Simulation summary

a-InGaZnO4 obtained at a quenching rate of 270 K ps⁻¹, O atom (bonded to 1 In, 1 Ga and 2 Zn; 2.70 Å from the defect) at an O vacancy holding one H (charge -1; as H on metal; the missing O was bonded to 2 In and 2 Zn; nearest metals Zn at 1.8 Å, In at 2.1 Å, Zn at 2.1 Å, In at 2.4 Å and Ga at 3.3 Å) by r2SCAN (remark: not checked against measurements; a learned potential made the glass; it may ionize in a larger cell; metals trap two of the electrons, and in HSE06 such forms are almost never as stable as charge +1; without the cell's charged background, about 0.2 eV higher per unit of positive charge; with the core hole its sign may differ) → initial-state O 1s binding-energy shift (relative to its element's mean in the defect-free film) 0.40 eV, initial-state O 1s binding-energy shift (relative to the same atom without the defect) 0.35 eV